DFT results

| formula | system | method | remark | result |
|---|---|---|---|---|
| subsurface F (interstitial) at stepped Ir(211) | F areal density 1.4 nm⁻², energetically preferred site in the top 2.15 Å of the solid | rev-vdW-DF2 | a host atom moved far off its site; metastable, as a structure with a displaced host atom lies lower | F vibrational frequency (lowest of three modes, frozen lattice) 208 cm-1; middle of three vibrational eigenfrequencies with only the F atom free to move 215 cm-1; largest of the three fluorine vibration frequencies in the rigid-lattice approximation 279 cm-1 |
| the transition state for diffusion of F into the Al-terminated θ-CuAl2(001) surface | the most weakly bound atom of an adsorbed layer of 9.6 F atoms/nm² (7 per cell), with the others left on the surface, between its most stable site on the surface and that up to 2.15 Å deep | rev-vdW-DF2 | the layer reconstructs the surface, and other reconstructions may be lower; a whole plane shifted sideways, so it may depend on the slab's size; the saddle leads to a state with a displaced host atom | frequency ν of the softer of the two F vibrations perpendicular to the diffusion path, host held fixed 247 cm-1; ν$_{⊥}$(F) (higher of two modes perpendicular to the path, fixed host) 350 cm-1 |